Formula & Symmetry & Method & Electronic heat capacity coefficient γ$_{el}$ [mJ/(mol K²)] \\
\hline
As3 Se1 Zr2 & P4mm & PBEsol with the coupling to phonons & 3.97 \\
Sc2TcRh & Fm-3m & PBEsol with the coupling to phonons & 12.40 \\
ScB & R-3m & PBEsol with the coupling to phonons & 3.58 \\
Cu2 La1 Na1 Sb2 & P-6m2 & PBEsol with the coupling to phonons & 4.77 \\
Au2 Pb1 Th1 & Fm-3m & PBEsol with the coupling to phonons & 4.36 \\
Ba5 Na3 Pt1 & I4mm & PBEsol with the coupling to phonons & 12.25 \\
BaPd2P4 & I4/mmm & PBEsol with the coupling to phonons & 5.44 \\
SrAu3Be & P4mm & PBEsol with the coupling to phonons & 5.79 \\